Calculations on wurtzite GeC [No. 186] (+1% biaxial strain in the (0001) plane) with PET-OMAD-S+D3(BJ) (machine-learned potential) yield a mean atomic volume of 12 Å3/atom.
Calculations on TaNbMoP3 (tantalum niobium molybdenum phosphide) [No. 174] with PBE+rVV10L yield a DOS within ~0.2 eV of EF of 0.434 states/eV per atom.
With DFT (PBEsol), we obtain for LiGaS2 (lithium gallium sulfide) [No. 122] (remark: without LO-TO splitting) a highest-frequency Γ mode without LO–TO splitting of 382 cm-1.
With HSE06@PBE, we obtain for HgZnS2 (mercury zinc sulfide) [No. 186] a theoretical E_gap of 1.5 eV.